Simulation summary

titanium indium sulfide Ti3InS6 in R-3, rhombohedral, substitutional Ni on the In site, 1 in 4 by r²SCAN => substitution energy 0.87 eV
AlICl6 in P21, monoclinic, substitutional Br on the I site, 1 in 6 by r²SCAN+D3(BJ) => substitution energy 1.21 eV
lead cadmium sulfide Pb2CdS3 in P-3m1, trigonal, substitutional Se on the S site (next to 3 Cd and 3 Pb), 1 in 27 by PET-OMat-S (machine-learned potential) => substitution energy 0.02 eV
ScBi3Sb2Te9 in P3m1, Pb substituting for Bi (site 3 of 3), 1 in 9 by DFT-LDA (remark: doubtful: it includes the strain energy of another functional's geometry) => substitution energy -0.11 eV
Cu2ZnSnS3Se in P1, triclinic, substitutional Te on the S site (site 2 of 3), 1 in 12 by HSE => substitution energy 0.76 eV
Zr5Sb3Se in P63/mcm, hexagonal, substitutional S on the Se site, 1 in 4 by PET-OMAD-S (machine-learned potential) => substitution energy -0.96 eV
gold indium antimonide Au4In3Sb in Pmm2, orthorhombic, substitutional Ag on the Au site (next to 2 Au, 3 In and 4 Sb), 1 in 16 by r²SCAN+SOC (remark: doubtful: it includes the strain energy of another functional's geometry) => substitution energy 0.36 eV
lanthanum titanium aluminum germanide LaTiAlGe2 in I-4m2, tetragonal, substitutional vanadium on the Ti site, 1 in 5 by SevenNet-0 (machine-learned potential) => substitution energy 0.92 eV
Hf5Ge3 in P63/mcm, Sc substituting for Hf (8-fold site), 1 in 20 by HSE => substitution energy -0.16 eV
SnSb2Te4 in R-3m, rhombohedral, substitutional Pt on the Sn site, 1 in 4 by optB86b-vdW (remark: doubtful: it includes the strain energy of another functional's geometry) => substitution energy 1.13 eV
intermetallic TaWCo9Cu in R3m, rhombohedral, substitutional Nb on the Ta site, 1 in 4 by SevenNet-l3i5 (machine-learned potential) => substitution energy 0.34 eV
Sr3In11 in C2/m, Tl substituting for In (10-fold site), 1 in 22 by GGA-PBEsol => substitution energy 0.12 eV
4Hc-tantalum(IV) selenide, substitutional Ti on the Ta site (site 1 of 2), 1 in 16 by vdW-DF-cx (remark: doubtful: it includes the strain energy of another functional's geometry) => substitution energy -0.49 eV
intermetallic TiTaCr4 in F-43m, cubic, substitutional Nb on the Ti site, 1 in 4 by GGA-PBEsol => substitution energy 0.31 eV
AgSe3I in Pmna, orthorhombic, substitutional Br on the Se site (3-fold site), 1 in 24 by GGA-PBEsol (remark: doubtful) => substitution energy 0.65 eV
P-Ti3AlC, substitutional Ta on the Ti site, 1 in 24 by r²SCAN+D3(BJ)-ATM+SOC => substitution energy 0.74 eV
Zn7S4Te3 in R3m, rhombohedral, substitutional Sb on the Te site (site 1 of 3), 1 in 9 by r²SCAN+rVV10 (remark: doubtful: it includes the strain energy of another functional's geometry) => substitution energy 1.38 eV
dimanganese boride in I4/mcm, tetragonal, substitutional S on the B site, 1 in 8 by DFT-LDA (remark: doubtful: it includes the strain energy of another functional's geometry) => substitution energy 1.32 eV
Ga2O3 in R3m, Sn substituting for Ga (5-fold site), 1 in 14 by WC (remark: doubtful: it includes the strain energy of another functional's geometry) => substitution energy 2.11 eV
stannite copper cadmium tin sulphide, substitutional Bi on the Cu site, 1 in 8 by rVV10 (remark: doubtful: it includes the strain energy of another functional's geometry) => substitution energy 1.82 eV
intermetallic W2Ru3Ir3 in Pm, monoclinic, substitutional Ag on the Ir site (site 3 of 3), 1 in 12 by GGA-PBEsol => substitution energy 2.20 eV
intermetallic V2Ru3Fe3 in R3m, rhombohedral, substitutional Cr on the vanadium site (14-fold site), 1 in 8 by r²SCAN (remark: doubtful: it includes the strain energy of another functional's geometry) => substitution energy 1.50 eV
MgLa2Cu4Si3 in C222, Zn substituting for Si (5-fold site), 1 in 9 by r²SCAN => substitution energy 1.01 eV
barium gallium silicide Ba5GaSi2 in Fmmm, orthorhombic, substitutional K on the Ba site (13-fold site), 1 in 20 by r²SCAN => substitution energy 0.89 eV